Simulation summary

[GGA-PBE] Mg₂CdCu₃O₆ (space group Cm, #8): mean distance from Cu to its 4 nearest neighbours = 1.981 Å